Calculated properties

clean (001)-oriented C54 TiSi₂ surface, surface Ti atom (bonded to 7 Si, and to C of the adsorbate; 0.1 Å above the adsorbate-free surface's top heavy atom) beside intact adsorbed AlMe3, surface coverage 0.64 nm⁻² | r2SCAN on r2SCAN+rVV10 geometries (remark: the thin slab distorts; the surface is metastable, as it has a lower form; a bond of the surface opens) | ground-state Bader charge of Ti 1.29 e | Bader charge of Ti with the core hole (hole charge included) 0.90 e
bare (100) face of TiN, surface Ti atom (bonded to 5 N, and to O of the adsorbate; 0.1 Å below the adsorbate-free surface's top heavy atom) beside intact adsorbed iPrOH, surface coverage 0.86 nm⁻² | r2SCAN on r2SCAN+rVV10 geometries | ground-state Bader charge of Ti 1.87 e | Bader charge of Ti with the core hole (hole charge included) 1.49 e
anatase TiO2 in I41/amd, F on O's site next to a vacancy of Ti, charge -3, atom: Ti with 5 O at 1.81 to 2.15 Å and 1 F at 1.97 Å, 2.0 Å from the defect | DFT-r2SCAN | ground-state Bader charge of Ti 2.31 e | change in Ti Bader charge relative to the perfect crystal -0.02 e
amorphous HfO2 between TiN(001) electrodes with 5.2 more O per nm², Ti atom (bonded to 1 O at 1.80 Å and 5 N at 2.09 to 2.24 Å; bonded to the added O; in the electrode's outer plane) at interstitial O (1.8 Å into the amorphous HfO2 from the electrode's outer plane) in a stack | DFT-r2SCAN (remark: one small model of the interface; the stack has a lower, rebuilt form; includes a wider rearrangement of the stack; atoms move off their sites) | ground-state Bader charge of Ti 2.06 e